DFT results

Within GGA-PBE, orthorhombic CaPtC2N2 (Cmcm) is found to have a ρ_calc of 4.49 g/cc, a decomposition energy ΔE_d (compound minus competing phases) of 226 meV atom⁻¹ and an atomisation energy per atom of 5.98 eV atom⁻¹.
Pb3SnSb2Te4 (R-3m) was studied in r2SCAN+rVV10, where its ρ_calc equals 7.61 g/cc, its decomposition energy ΔE_d (compound minus competing phases) equals 47 meV atom⁻¹ and its atomisation energy per atom equals 3.14 eV atom⁻¹.
tetragonal PbRaF4 (P4/nmm) was studied in r2SCAN+rVV10, where its ρ_calc equals 7.96 g/cc, its decomposition energy ΔE_d (compound minus competing phases) equals 6 meV atom⁻¹ and its atomisation energy per atom equals 4.73 eV atom⁻¹.
rhombohedral iron palladium (FePd) (R-3m) was studied in r²SCAN, where its ρ_calc equals 9.79 g/cc, its decomposition energy ΔE_d (compound minus competing phases) equals 94 meV atom⁻¹, its atomisation energy per atom equals 4.41 eV atom⁻¹ and its density of states at the Fermi energy equals 0.88 per eV per atom.
Within r²SCAN, triclinic FeLiF4 (P-1) is found to have a ρ_calc of 3.49 g/cc, a decomposition energy ΔE_d (compound minus competing phases) of 20 meV atom⁻¹ and an atomisation energy per atom of 4.42 eV atom⁻¹.
triclinic As4OS3·H2O (P1) was studied in r2SCAN+rVV10, where its ρ_calc equals 3.31 g/cc, its decomposition energy ΔE_d (compound minus competing phases) equals 46 meV atom⁻¹ and its atomisation energy per atom equals 3.43 eV atom⁻¹.
Within r2SCAN+U, trigonal GaCo2Li3O6 (P-3m1) is found to have a ρ_calc of 5.12 g/cc and a decomposition energy ΔE_d (compound minus competing phases) of 19 meV atom⁻¹.
rhombohedral TaRuAg2O6 (R-3) was studied in r²SCAN, where its ρ_calc equals 8.48 g/cc, its decomposition energy ΔE_d (compound minus competing phases) equals 44 meV atom⁻¹, its atomisation energy per atom equals 5.18 eV atom⁻¹ and its density of states at the Fermi energy equals 0.07 per eV per atom.
Within r²SCAN, RbPtF3 (Pm-3m) is found to have a ρ_calc of 6.71 g/cc and an atomisation energy per atom of 3.63 eV atom⁻¹.
Within r²SCAN, Rb2AgH3 (P21/c) is found to have a ρ_calc of 3.36 g/cc and an atomisation energy per atom of 2.07 eV atom⁻¹.
half-Heusler IrTiSb was studied in r²SCAN, where its ρ_calc equals 10.40 g/cc, its decomposition energy ΔE_d (compound minus competing phases) equals -230 meV atom⁻¹ and its atomisation energy per atom equals 5.72 eV atom⁻¹.
ScZrP (P-3m1) was studied in r²SCAN, where its ρ_calc equals 4.24 g/cc, its atomisation energy per atom equals 5.26 eV atom⁻¹ and its density of states at the Fermi energy equals 0.68 per eV per atom.
rhombohedral Fe5Si3 (R-3m) was studied in r²SCAN, where its ρ_calc equals 7.24 g/cc, its decomposition energy ΔE_d (compound minus competing phases) equals 10 meV atom⁻¹, its atomisation energy per atom equals 4.90 eV atom⁻¹ and its density of states at the Fermi energy equals 0.15 per eV per atom. When Fe5Si3 (hexagonal, P63/mcm) is measured, the density is 6.55 g/cm³.
Within r²SCAN, rhombohedral sodium cuprate(III) (NaCuO2) (R-3m) is found to have a ρ_calc of 4.91 g/cc, a decomposition energy ΔE_d (compound minus competing phases) of 42 meV atom⁻¹ and an atomisation energy per atom of 3.78 eV atom⁻¹.
Within vdW-DF3-opt2, monoclinic BiLuSe3 (C2/m) is found to have a ρ_calc of 7.39 g/cc and a decomposition energy ΔE_d (compound minus competing phases) of 33 meV atom⁻¹.
rhombohedral TiPdF6 (R-3) was studied in r2SCAN+rVV10, where its ρ_calc equals 4.34 g/cc, its decomposition energy ΔE_d (compound minus competing phases) equals -31 meV atom⁻¹ and its atomisation energy per atom equals 4.68 eV atom⁻¹.
Within r2SCAN+rVV10, tetragonal SnLa2Sb4 (P-4m2) is found to have a ρ_calc of 6.62 g/cc, a decomposition energy ΔE_d (compound minus competing phases) of 65 meV atom⁻¹, an atomisation energy per atom of 4.13 eV atom⁻¹ and a density of states at the Fermi energy of 0.31 per eV per atom.
Within r²SCAN, tetragonal barium monoxide (BaO) (P4/nmm) is found to have a ρ_calc of 6.21 g/cc, a decomposition energy ΔE_d (compound minus competing phases) of 110 meV atom⁻¹ and an atomisation energy per atom of 5.09 eV atom⁻¹. As measured, BaO (Fm-3m) has a density of 5.992 g/cm³ and a cohesive energy of 983 kJ/mol (298 K, standard enthalpy of atomisation).
triclinic GaKTeO5 (P-1) was studied in r²SCAN, where its ρ_calc equals 4.38 g/cc, its decomposition energy ΔE_d (compound minus competing phases) equals 9 meV atom⁻¹ and its atomisation energy per atom equals 4.13 eV atom⁻¹.
K2Co2O5 (C2/m) was studied in r2SCAN+U, where its ρ_calc equals 3.45 g/cc and its decomposition energy ΔE_d (compound minus competing phases) equals 162 meV atom⁻¹.
Within GGA-PBE, cubic TiIn2Br6 (Fm-3m) is found to have a ρ_calc of 4.36 g/cc, a decomposition energy ΔE_d (compound minus competing phases) of 29 meV atom⁻¹ and an atomisation energy per atom of 2.99 eV atom⁻¹.
Within r2SCAN+rVV10, monoclinic KAs2 (C2/m) is found to have a ρ_calc of 3.66 g/cc, a decomposition energy ΔE_d (compound minus competing phases) of 10 meV atom⁻¹ and an atomisation energy per atom of 2.81 eV atom⁻¹.
Within r²SCAN, trigonal ZnScLiP2 (P3m1) is found to have a ρ_calc of 3.55 g/cc, a decomposition energy ΔE_d (compound minus competing phases) of 54 meV atom⁻¹ and an atomisation energy per atom of 3.79 eV atom⁻¹.
NH4H2PSe2 (Cmme) was studied in r2SCAN+D4, where its ρ_calc equals 2.51 g/cc and its decomposition energy ΔE_d (compound minus competing phases) equals -60 meV atom⁻¹.
orthorhombic RuMnLiAs (Cmme) was studied in r²SCAN, where its ρ_calc equals 7.09 g/cc, its atomisation energy per atom equals 3.75 eV atom⁻¹ and its density of states at the Fermi energy equals 0.30 per eV per atom.
orthorhombic YbCsI3 (Pnma) was studied in r²SCAN, where its ρ_calc equals 4.98 g/cc, its decomposition energy ΔE_d (compound minus competing phases) equals -2 meV atom⁻¹ and its atomisation energy per atom equals 3.08 eV atom⁻¹.
tetragonal neodymium oxytelluride (Nd2O2Te) (I4/mmm) was studied in r²SCAN, where its ρ_calc equals 6.98 g/cc and its decomposition energy ΔE_d (compound minus competing phases) equals -186 meV atom⁻¹.
orthorhombic KOH·3H2O (Cmm2) was studied in r2SCAN+rVV10, where its ρ_calc equals 1.93 g/cc, its decomposition energy ΔE_d (compound minus competing phases) equals 28 meV atom⁻¹ and its atomisation energy per atom equals 3.57 eV atom⁻¹.
Rb2Sr3O4 (P-3m1) was studied in r2SCAN+U, where its ρ_calc equals 4.19 g/cc and its decomposition energy ΔE_d (compound minus competing phases) equals 51 meV atom⁻¹.
tetragonal CuBaSeF (P4/nmm) was studied in r2SCAN+rVV10, where its ρ_calc equals 6.19 g/cc, its decomposition energy ΔE_d (compound minus competing phases) equals -31 meV atom⁻¹ and its atomisation energy per atom equals 4.76 eV atom⁻¹.
orthorhombic Al5Pd3Ce (Cmcm) was studied in r²SCAN, where its ρ_calc equals 5.97 g/cc, its decomposition energy ΔE_d (compound minus competing phases) equals 84 meV atom⁻¹, its atomisation energy per atom equals 4.54 eV atom⁻¹ and its density of states at the Fermi energy equals 0.42 per eV per atom.
NaLi2PO4 (Cmc21) was studied in r²SCAN, where its ρ_calc equals 2.67 g/cc, its decomposition energy ΔE_d (compound minus competing phases) equals 42 meV atom⁻¹ and its atomisation energy per atom equals 4.86 eV atom⁻¹. In experiments on NaLi2PO4 (nalipoite, Pnma), the density is 2.58 g/cm³ (single crystal).